When an O atom (bonded to 3 In and 1 Ga; to 2 In and 1 Ga without the defect; 2.51 Å from the defect) at an O vacancy holding one H (charge -1; as H on metal; the missing O was bonded to 2 In and 1 Ga; nearest metals Ga at 1.9 Å, In at 2.0 Å, In at 2.2 Å, Zn at 3.3 Å and Zn at 3.4 Å) in InGaZnO4 (amorphous, low density, 4.75 g/cm³) is calculated with DFT-r2SCAN (remark: such values missed their lab check; a learned potential made the glass; the structure isn't a minimum in HSE06; metals trap two of the electrons, and in HSE06 such forms are almost never as stable as charge +1), the C_Q (e²qQ/h) of ¹⁷O is 3.16 MHz and the EFG asymmetry parameter η is 0.72.